Within DFT-PBE, Sn substituting for Al in rhombohedral AlInSc2O6 (space group R3) (1 of 4 replaced) (remark: doubtful: it includes the strain energy of another functional's geometry) is found to have a substitution energy E_sub of 5.8 eV. Pd substituting for Ag (next to 12 Ag) in hexagonal InCu2Ag3 (space group P-6m2) (1 of 12 replaced) was studied in DFT-PBEsol, where its substitution energy E_sub equals -0.2 eV.